First-principles data

InGa4Al3N8 (Cm), B substituting for Al (site 3 of 3), 1 in 9 | GGA-PBEsol | substitution energy: 2.1 eV
Ni<sub>2</sub>Co<sub>3</sub>Fe (#12), (100) facet, 10.4 Å slab | HSE06 (remark: doubtful: it includes the strain energy of another functional's geometry) | surface energy: 1.9 J/m2
palladium ditelluride (#164), S atom occupying a Te lattice site, 1/36 substitution | r²SCAN | substitution energy: 0.3 eV
Pd<sub>7</sub>B<sub>3</sub> (#186), neutral Pd vacancy defect (site 3 of 3), 40-atom host supercell, Pd-rich regime | r²SCAN | formation energy: 1.4 eV
Ga<sub>2</sub>IrSc (#63), (110) facet, 11.5 Å slab | r2SCAN+rVV10 | surface energy: 2.1 J/m2
MnIrCoGe (F-43m) | rVV10 | density of states within about 0.4 eV of the Fermi level: 0.377 states/eV per atom | spin polarisation near the Fermi level: 48.34 % | largest spin moment on one atom: 3.225 μB
Al<sub>2</sub>MnV (#216) | r²SCAN (remark: doubtful) | electron effective mass: 0.54 m_e
ordered MgSe<sub>0.75</sub>S<sub>0.25</sub> (#160) | HSEsol | computed band gap: 3.6 eV
Au<sub>5</sub>Pd<sub>5</sub>Sc<sub>2</sub> (#12), neutral Au vacancy defect (next to 2 Au, 8 Pd and 2 Sc), calculated in a cell of 36 atoms | r²SCAN | mean outward shift of the defect site's first shell of neighbours: -0.063 Å | largest shift of a host atom: 0.261 Å
Mo<sub>2</sub>WZrS<sub>8</sub> (#187) | rVV10 (remark: doubtful: the cell's symmetry or starting geometry may have kept it from a lower structure) | density of states within about 0.4 eV of the Fermi level: 0.154 states/eV per atom
ZnRh<sub>2</sub>Sr<sub>3</sub> (#167), Ca atom occupying a Sr lattice site, 1/12 substitution | r²SCAN | lattice constant a: 8.734 Å | lattice constant c: 14.91 Å | mean distance from the doped site to its 6 nearest neighbours: 3.114 Å | change in volume per atom: -1.013 %
CuSr<sub>2</sub>S<sub>3</sub> (#71) | MS-PBEl (remark: doubtful: it includes the strain energy of another functional's geometry) | formation energy: -1.4 eV/atom
V<sub>7</sub>Ge (#200), Si atom occupying a Ge lattice site, 1/4 substitution | GGA-PBEsol | substitution energy: -0.4 eV
Ti<sub>2</sub>CoS<sub>4</sub> (#12), (010) facet, 5.0 Å slab | r²SCAN | density of states within about 0.2 eV of the Fermi level: 0.282 states/eV per atom | spin polarisation near the Fermi level: -22.12 % | largest spin moment on one atom: 1.939 μB
Al<sub>3</sub>In<sub>4</sub>As<sub>7</sub> (#44) | r²SCAN | lattice constant a: 4.183 Å | lattice constant b: 29.41 Å | lattice constant c: 5.901 Å
GaNi<sub>2</sub>Si (#123), (110) facet, 5.9 Å slab | HSE06 | density of states within about 0.2 eV of the Fermi level: 0.312 states/eV per atom
Mn3Ge (P63/mmc), (0001) surface, 4.1 Å film | GGA-PBEsol | surface energy: 2.0 J/m2
ordered In<sub>0.5</sub>Ga<sub>0.5</sub>P (#115), neutral P-on-In antisite (site 1 of 2), calculated in a cell of 32 atoms | r²SCAN (remark: doubtful: the cell, or its vacuum, may be too small for this result) | mean outward shift of the defect site's first shell of neighbours: -0.128 Å | largest shift of a host atom: 0.424 Å
Ta2MnFe7Cd2 (Pm) | GGA-PBEsol | density: 11.16 g/cm³ | mean distance to the nearest neighbour: 2.516 Å | lattice constant a: 4.772 Å | lattice constant b: 4.768 Å | lattice constant c: 6.750 Å | β of the conventional cell: 90.03 °
Y2Sc4AlN7 (R-3m), neutral Y vacancy, 42-atom cell | r2SCAN+D3(BJ) | computed widest gap near the Fermi level: 0.802 eV | computed gap between filled and empty levels: 0.000 eV
Pt<sub>2</sub>YMgP<sub>2</sub> (#194) | BEEF-vdW | density of states within about 0.4 eV of the Fermi level: 0.360 states/eV per atom
Ag<sub>2</sub>Cr<sub>2</sub>SbS<sub>6</sub> (#12) | GGA-PBEsol | largest spin moment on one atom: 2.501 μB
zirconium germanate (#141) | LDA | electron effective mass: 0.59 m_e
CuLi<sub>5</sub>O<sub>4</sub>, thin (100)-oriented layer, roughly 10 angstroms thick, using the ordered phase's crystallographic axes, outermost lithium atoms replaced by potassium | HSE06 | computed smallest direct gap: 1.075 eV
BiLaO<sub>2</sub>Te (#11) | SevenNet-0 (machine-learned potential) | volume: 23 Å³/atom
AlInSc (#187), (11-20) facet, 7.0 Å slab | N12 | work function: 3.9 eV
InSb<sub>3</sub>STe<sub>5</sub> (#8), 2D form, layer count 2 | HSE06+D3 | computed band gap: 0.7 eV
Ni<sub>2</sub>ScP<sub>2</sub> (#139), neutral Ni-on-Sc antisite, 25-site supercell, all Δμ = 0 relative to the elemental phases | SevenNet-l3i5 (machine-learned potential) | formation energy: 3.1 eV
LaCN<sub>2</sub>F, thin (110)-oriented layer, thickness ≈ 13 Å, indices referred to the ordered cell | HSE06 | computed band gap: 4.1 eV
Ga<sub>4</sub>PdPt<sub>3</sub>Ba<sub>2</sub> (#21) | N12 | density of states within about 0.4 eV of the Fermi level: 0.533 states/eV per atom
ZnAgPd<sub>3</sub> (#12) | PET-MAD-S 1.6 (machine-learned potential) (remark: without LO-TO splitting) | highest zone-center phonon: 221 cm-1
α-chromium, neutral O interstitial defect, 32-site supercell, all Δμ = 0 relative to the elemental phases | GGA-PBEsol | formation energy: -0.1 eV